DFT results

LAK on r2SCAN geometries run on amorphous Ga-Zn oxide (Ga:Zn = 1:1), Ga atom (bonded to 4 O; 3.82 Å from the defect) at an O vacancy holding one H (charge +1; as H on metal; the missing O was bonded to 3 Ga; nearest metals Ga at 1.9 Å, Ga at 2.4 Å, Ga at 2.8 Å, Zn at 2.9 Å and Zn at 3.4 Å) (remark: such values missed their lab check; a learned potential made the glass) finished: nuclear quadrupole coupling constant C_Q of ⁷¹Ga = 23.9 MHz
DFT-r2SCAN run on amorphous In-Ga oxide (In:Ga = 1:2), Ga atom (bonded to 4 O at 1.84 to 1.92 Å), defect-free, quenched sample 3 (remark: such values missed their lab check; a learned potential made the glass) finished: nuclear quadrupole coupling constant C_Q of ⁷¹Ga = -14.8 MHz, asymmetry parameter of the nuclear quadrupole interaction = 0.67
HSE06 on r2SCAN geometries run on Ga2O3 in the amorphous state, Ga atom (bonded to 4 O at 1.82 to 1.89 Å) (the 3rd highest in coupling of 4 such), sample 8, generated by quenching, no defect introduced (remark: such values missed their lab check; a learned potential made the glass; the sign means little, as η is near 1) finished: nuclear quadrupole coupling constant C_Q of ⁷¹Ga = 12.1 MHz
DFT-r2SCAN run on a-In-Ga-O (cation ratio In:Ga = 1:5), Ga atom (bonded to 4 O; 3.96 Å from the defect) at interstitial H (charge -1; as H on metal; nearest metals Ga at 1.6 Å, In at 2.0 Å, In at 3.3 Å, Ga at 3.4 Å and Ga at 3.5 Å) (remark: such values missed their lab check; a learned potential made the glass; usually not the lowest form at this charge) finished: nuclear quadrupole coupling constant C_Q of ⁷¹Ga = 27.8 MHz, asymmetry parameter of the nuclear quadrupole interaction = 0.42